First-principles data

| formula | space group | functional | remark | ΔH$_{f}$ [eV atom⁻¹] |
|---|---|---|---|---|
| La$_{2}$AsTe | #123 | MACE-MPA-0 (machine-learned potential) | - | -1.59 |
| CsRb$_{3}$Sn$_{4}$Bi$_{4}$ intermetallic | #8 | SCAN+rVV10 | doubtful: it includes the strain energy of another functional's geometry | -0.34 |
| CsRbVF2Br4 | I-4m2 | HSE06 | - | -2.09 |
| Ca$_{2}$Pd$_{2}$Bi intermetallic | #127 | optB86b-vdW | doubtful: it includes the strain energy of another functional's geometry | -0.72 |